Hf₆MnGe₂ (hafnium manganese germanide) (P6̄2m) was studied in r²SCAN, where its formation energy equals -0.45 eV/atom.
Within r2SCAN+U, ScPuO₅ (scandium plutonium oxide) (C2/c) is found to have a volume of 13.9 Å³/atom.
Within r²SCAN, CrNi12Ga3 (P4/mmm) is found to have a bulk modulus of 202 GPa.
Within r²SCAN, Rb₂Cu₂PuS₄ (rubidium copper plutonium sulfide) (C2/m) is found to have a quadrupole coupling size (Cu) of 5.58 MHz and a highest NQR line (Cu) of 2.95 MHz.